Calculated properties

According to optB88-vdW, a neutral Sn antisite on the Pd site in Pd2CuSn [P4/mmm] (32-atom cell, from the pure elements) (remark: doubtful: it includes the strain energy of another functional's geometry) has an E_f of 2.71 eV. According to hybrid DFT (HSE06), Nb5Ge [Cmmm] has a N(E) within ~0.4 eV of EF of 0.640 states/eV per atom. According to optB88-vdW, BaRh2In(10-10) surface [P63/mmc] (4.0 Å film) (remark: doubtful) has a N(E) within ~0.2 eV of EF of 1.300 states/eV per atom. According to WC, a neutral missing Mg atom (site 3 of 3) in Mg3S2Se [Cc] (48-atom cell) has a total magnetic moment per cell of 2 μ_B and a maximum local spin moment of 0.601 μ_B. According to DFT (PBEsol), Ti substituting for Zr (13-fold site) in Zr6RuBi2 [P31m] (1 in 18) has a N(E) within ~0.4 eV of EF of 0.939 states/eV per atom. At the DFT (r2SCAN) level, Y6Ni2LiCu3Al6 [P-6] (remark: doubtful: it includes the strain energy of another functional's geometry) shows a formation energy of -0.49 eV per atom. At the HSE12s level, NbPdSi(010) surface [Pnma] (5.6 Å film) shows a work function of 4.45 eV. According to DFT-LDA, GeSi2(001) surface [Pmna] (11.0 Å film, hydrogen-capped) has an electron affinity χ of 3.96 eV. According to rev-vdW-DF2, Ti3MoC4 [R-3m] (remark: doubtful: it includes the strain energy of another functional's geometry) has a formation energy of -0.76 eV per atom. At the DFT (r2SCAN) level, a (100)-oriented surface of cobalt digermanide (CoGe2) [C2/m] (14.4 Å film) shows a N(E) within ~0.2 eV of EF of 0.464 states/eV per atom. At the r2SCAN+D3(BJ) level, a neutral Ru antisite on the Sr site in Sr2ScRuO6 [R-3] (30-atom cell, from the pure elements) (remark: not the ground state; doubtful: it includes the strain energy of another functional's geometry) shows an E_f of 7.87 eV. At the DFT (r2SCAN) level, substitutional Mn on the Mo site in TaMo2 [I4/mmm] (1 in 18) shows a N(E) within ~0.4 eV of EF of 0.443 states/eV per atom. At the hybrid DFT (HSE06) level, a (010)-oriented surface of indium(III) sulfide (In2S3) [Fddd] (8.0 Å film) (remark: doubtful: this method may have relaxed the cell to another structure than the given one) shows a γ_surf of 0.27 J m-2. According to DFT (r2SCAN), substitutional Sr on the Ca site (15-fold site) in Ca2Ni12P7 [P-6] (1 in 4) has a N(E) within ~0.4 eV of EF of 0.538 states/eV per atom. According to r2SCAN+rVV10, a neutral missing Ti atom in Ti6NO [R-3] (32-atom cell) has a N(E) within ~0.4 eV of EF of 0.729 states/eV per atom. According to DFT (r2SCAN), Sb substituting for Ge in Pt3Ge2Si2 [P-1] (1 in 10) has a substitution energy E_sub of 0.41 eV. At the hybrid DFT (HSE06) level, CaMn4Ge6(001) surface [I-42m] (8.7 Å film) (remark: doubtful) shows a work function of 5.01 eV. According to DFT (PBEsol), substitutional La on the Ba site in BaPbSn2O6 [Pmm2] (1 in 4) has a substitution energy E_sub of -1.09 eV. At the DFT (r2SCAN) level, Cs2GeBr6(110) surface [Fm-3m] (3.8 Å film) shows a calculated E_gap of 1.86 eV. According to optPBE-vdW, a neutral Fe-on-Ti antisite (site 2 of 2) in Ti3FePd12 [P-6m2] (48-atom cell, from the pure elements) (remark: doubtful: it includes the strain energy of another functional's geometry) has an E_f of 2.33 eV. According to hybrid DFT (HSE06), substitutional Al on the Zn site (site 2 of 3) in Cd3Zn3S2Se4 [Cm] (1 in 9) has a calculated max. energy gap near EF of 1.956 eV and a calculated E_gap (HOMO-LUMO) of 0.000 eV. According to BEEF-vdW, Hf4Ni7PdSn4 [P-43m] has a formation energy of -0.50 eV per atom. According to hybrid DFT (HSE06), Pb substituting for Ga (next to 3 N) in GaAlNAs [Cm] (1 in 9) has a N(E) within ~0.4 eV of EF of 0.121 states/eV per atom. At the DFT (PBEsol) level, CsMnVCl6 [P312] shows a calculated E_gap of 0.00 eV. At the hybrid DFT (HSE06) level, MnIrCoAl(110) surface [F-43m] (8.3 Å film) shows a N(E) within ~0.2 eV of EF of 0.305 states/eV per atom, a spin polarisation of the electronic states near the Fermi level of 5.28 % and a maximum local spin moment of 4.131 μ_B. According to hybrid DFT (HSE06), Sr2InSn(100) surface [P21/m] (18.7 Å film) (remark: doubtful: it includes the strain energy of another functional's geometry) has a γ_surf of 0.67 J m-2. At the WC level, Sc4Ti4SiGe3 [I4mm] (remark: doubtful: it includes the strain energy of another functional's geometry) shows a formation energy of -0.77 eV per atom. At the N12 level, HfTiSSe3 [Pm] shows a N(E) within ~0.2 eV of EF of 0.160 states/eV per atom. According to DFT (r2SCAN), the (11-20) surface of HfTiN2 [R-3m] (4.6 Å film) has a γ_surf of 3.07 J m-2. According to SCAN+rVV10, a film with its surfaces parallel to the (100) planes of TaWMo (about 13 Å thick) has a work function of 4.29 eV. At the rVV10 level, a neutral missing S atom (site 4 of 10) in Hf3ZrTaS10 [P3m1] (45-atom cell, from the pure elements) shows an E_f of 2.67 eV. At the DFT (PBEsol) level, CoNi3(10-10) surface [R-3m] (5.6 Å film) shows a calculated E_gap of 0.00 eV.